First-principles data

Calculations on a neutral Zn vacancy (site 1 of 3) in Mg3Zn3Se5O (space group R3) (24-atom cell, from the pure elements) with r²SCAN (remark: doubtful: it includes the strain energy of another functional's geometry) yield a defect formation enthalpy ΔH$_{f}$ of 3.75 eV.
With r²SCAN, we obtain for a neutral La vacancy defect (next to 2 Bi and 4 Sb) in cubic La$_{4}$BiSb$_{3}$ (space group #221) (relative to the pure elements, supercell of 32 atoms) a defect formation enthalpy ΔH$_{f}$ of 5.85 eV.
With MACE-MPA-0 (machine-learned potential), we obtain for neutral interstitial H in monoclinic NiAl$_{7}$ (space group #12) (relative to the pure elements, supercell of 32 atoms) a defect formation enthalpy ΔH$_{f}$ of 0.44 eV.
With r²SCAN, we obtain for a neutral P vacancy defect (next to 2 Al and 2 Ga) in orthorhombic ordered Ga$_{0.8}$Al$_{0.2}$P (space group #44) (relative to the pure elements, supercell of 30 atoms) (remark: doubtful: it includes the strain energy of another functional's geometry) a defect formation enthalpy ΔH$_{f}$ of 4.45 eV.
Calculations on a neutral S-on-Mo antisite in hexagonal MoVS$_{2}$Se$_{2}$ (space group #187) (relative to the pure elements, supercell of 24 atoms) with LDA (remark: doubtful: it includes the strain energy of another functional's geometry) yield a defect formation enthalpy ΔH$_{f}$ of 5.30 eV.
With r²SCAN+D3(BJ)-ATM, we obtain for a neutral O vacancy defect (site 3 of 8) in monoclinic ordered Mg$_{0.5}$Zn$_{0.5}$O (space group #8) (relative to the pure elements, supercell of 32 atoms) (remark: doubtful: it includes the strain energy of another functional's geometry) a defect formation enthalpy ΔH$_{f}$ of 5.30 eV.
With MACE-MPA-0 (machine-learned potential), we obtain for a neutral Al vacancy (site 2 of 2) in Al2B3N5 (space group R3m) (40-atom cell, from the pure elements) a defect formation enthalpy ΔH$_{f}$ of 5.55 eV.
Calculations on a neutral P vacancy in Al2NP (space group P3m1) (under -2% of biaxial strain in the (0001) plane (on the ordered crystal's own axes), 36-atom cell, from the pure elements) with GGA-PBEsol yield a defect formation enthalpy ΔH$_{f}$ of 0.63 eV.
With r²SCAN, we obtain for a neutral I vacancy defect in tetragonal MgScSe$_{2}$I (space group #119) (relative to the pure elements, supercell of 25 atoms) (remark: doubtful: it includes the strain energy of another functional's geometry) a defect formation enthalpy ΔH$_{f}$ of 3.33 eV.
With GGA-PBEsol, we obtain for the neutral Te self-interstitial in rock-salt PbTe (32-atom host supercell, Pb-rich regime) a defect formation enthalpy ΔH$_{f}$ of 3.17 eV.
With SevenNet-0 (machine-learned potential), we obtain for a neutral As-on-Sb antisite in CuPt-ordered GaAs$_{0.5}$Sb$_{0.5}$ (space group #160) (relative to the pure elements, supercell of 28 atoms) a defect formation enthalpy ΔH$_{f}$ of -0.45 eV.
Calculations on a neutral S vacancy defect in tetragonal ZnIn$_{2}$S$_{4}$ (space group #141) (relative to the pure elements, supercell of 28 atoms) with GGA-PBEsol yield a defect formation enthalpy ΔH$_{f}$ of 2.60 eV.
Calculations on a neutral Mg vacancy defect (7-fold site) in trigonal Mg$_{3}$Sb$_{2}$ (-1.5% biaxial (0001) strain, 45-atom supercell, Mg-rich conditions) with GGA-PBEsol yield a defect formation enthalpy ΔH$_{f}$ of 1.58 eV.
With vdW-DF-cx, we obtain for neutral interstitial O in orthorhombic ordered Hf$_{0.5}$Zr$_{0.5}$MoSi (space group #26) (relative to the pure elements, supercell of 24 atoms) (remark: doubtful: it includes the strain energy of another functional's geometry) a defect formation enthalpy ΔH$_{f}$ of -2.82 eV.
With GGA-PBEsol, we obtain for a neutral H interstitial in β′-MoO3 (space group P21/c) (32-atom cell, Mo-rich) a defect formation enthalpy ΔH$_{f}$ of -0.89 eV.
Calculations on a neutral Ta-on-Mo antisite (site 2 of 2) in TaWMo2Se8 (space group Pmm2) (24-atom cell, from the pure elements) with PBE+D3(BJ) yield a defect formation enthalpy ΔH$_{f}$ of -0.31 eV.